orthorhombic GeO (Pnma) / optB88-vdW / hole mass (harmonic mean over directions): 0.576 m_e